Simulation summary

compound; case; method; remark; result
the reaction CH3F* → CH3* + F* on Mo(111); -; harmonic transition-state theory on rev-vdW-DF2; this method missed its lab check on barriers; "log10 of the forward rate constant in s⁻¹ (200 °C) 5.8; log10 of the forward rate constant in s⁻¹ (300 °C) 6.8; log10 of the forward rate constant in s⁻¹ (400 °C) 7.5; log10 of the backward rate constant in s⁻¹ (300 °C, per site at unit coverages) -12.1; log10 of the reaction probability per collision from the gas (300 °C) -4.5"
the reaction CCHC* → CHC* + C* on Ru(0001) precovered with 3.9 CN per nm²; 1.02 nm² cell; harmonic transition-state theory on rev-vdW-DF2; "this method missed its lab check on clean surfaces' barriers; the layer rearranges into a higher form than its reference, and a lower one may exist"; "log10 of the forward rate constant in s⁻¹ (200 °C) 1.9; log10 of the forward rate constant in s⁻¹ (300 °C) 3.9; log10 of the forward rate constant in s⁻¹ (400 °C) 5.4"